Simulation summary

Li1 Rb1 S4 Sm2 in Cmcm, no. 63 was studied in r2SCAN+rVV10, where its cell volume per atom equals 24.8 A^3/atom.